compound	space group	functional	bulk modulus [GPa]
EuMgPd$_2$	Fm$\bar{3}$m, No. 225	PBE	69
ScZrBi	Pmmn, No. 59	PBE	83